Simulation summary

| Formula | System | Method | Remark | Result |
|---|---|---|---|---|
| free-standing (101) slab of polar orthorhombic (Pca21) ZrO2 with 8 cation layers | polarization along c, H2O adsorbed on both sides, 3 per side per 37 Å² surface cell | r2SCAN+rVV10 | not checked against measurements; it may have no barrier to the lower form; only metastable | cation-plane spacing d(7–8), numbered inwards from the face at the positive end of the polarisation 1.879 Å |
| beta-Si3N4 | O_i-Si_N complex, most stable configuration of each charge state | hybrid DFT (HSE06) | not checked against measurements | relaxation volume (charge state -1, electron reservoir at the VBM) 16.1 Å³; relaxation volume in charge state -1 with the Fermi level at the conduction band minimum 13.9 Å³; formation energy shift per percent of tensile biaxial (001) strain, q = -1, at EF = EV -293 meV/%; minimum ∂E_form/∂ε over orientations, uniaxial tension along [100] with lateral relaxation, charge state -1, Fermi level at Ev -104 meV/%; upper limit over orientations of the formation energy vs. tensile strain slope, uniaxial stress along [100], charge -1, Fermi energy at the valence band edge -71 meV/% |